Computed values

BPSe4 (I-4, #82), (100) surface plane, 8.4 Å thick
functional: optB86b-vdW
E_vac − E_CBM: 5.27 eV

BaTiF6 (R-3m), (11-20) surface, 14.8 Å film
functional: HISS+SOC
E_vac − E_CBM: 3.80 eV